Simulation summary

one-shot HSE06 on r²SCAN+rVV10 orbitals and geometries run on m-HfO2 (001) slab in vacuum (P21/c, 4 cation layers), in-plane cell optimized, areas taken as A0 (as cut), no surface passivation (remark: not checked against measurements; the film left that phase as it relaxed, and what it became depends on the search) finished: surface excess energy per unit area relative to the parent crystal, averaged over both sides = 1.004 J/m2, E_rel (reference: bulk monoclinic P21/c) = 413.0 meV per cation